DFT results

- Sb2 Sc3 (Pnma): r²SCAN resistivity times mean free path along worst axis 49.5 ×10⁻¹⁶ Ω m², spin polarisation of current 33 %
- Pt3 S1 Se4 Y8 (R-3m): r²SCAN resistivity times mean free path along worst axis 30.0 ×10⁻¹⁶ Ω m²
- La4Ni3O10 (La4310) (I4/mmm): r²SCAN+U resistivity times mean free path along worst axis 575 ×10⁻¹⁶ Ω m², spin polarisation of current 100 %
- Ba1 Cu1 Ge1 (P-6m2): r²SCAN resistivity times mean free path along worst axis 91.2 ×10⁻¹⁶ Ω m²
- Bi1 La4 O1 Sn1 (Cmcm): r²SCAN+rVV10 resistivity times mean free path along worst axis 53.5 ×10⁻¹⁶ Ω m², spin polarisation of current 15 %
- Ge2 Ho1 Mn2 (I4/mmm): r²SCAN resistivity times mean free path along worst axis 37.2 ×10⁻¹⁶ Ω m²
- C3 Fe17 Pr2 (R-3m): r²SCAN resistivity times mean free path along worst axis 29.0 ×10⁻¹⁶ Ω m², spin polarisation of current 44 %
- Ga3 Tb1 (P63/mmc): r²SCAN resistivity times mean free path along worst axis 31.3 ×10⁻¹⁶ Ω m²
- Ni5Rh4Zn (C2/m): r²SCAN resistivity times mean free path along worst axis 13.0 ×10⁻¹⁶ Ω m², spin polarisation of current 48 %
- Rh1 Te5 Y6 (C2/m): r²SCAN+rVV10 resistivity times mean free path along worst axis 74.1 ×10⁻¹⁶ Ω m², spin polarisation of current -53 %
- Al2 Cu2 Ni1 (C2/c): r²SCAN resistivity times mean free path along worst axis 12.8 ×10⁻¹⁶ Ω m²
- La3Ni4 (Cmcm): r²SCAN resistivity times mean free path along worst axis 32.0 ×10⁻¹⁶ Ω m²
- Ni1 Sn6 Sr2 (P-3m1): r²SCAN resistivity times mean free path along worst axis 23.4 ×10⁻¹⁶ Ω m²
- BaInSn2 (Pnma): r²SCAN resistivity times mean free path along worst axis 82.6 ×10⁻¹⁶ Ω m²
- Ba3 Rh4 Sn16 (I4/mmm): r²SCAN resistivity times mean free path along worst axis 29.2 ×10⁻¹⁶ Ω m²
- Ca4 Mg3 (R-3): r²SCAN resistivity times mean free path along worst axis 17.7 ×10⁻¹⁶ Ω m²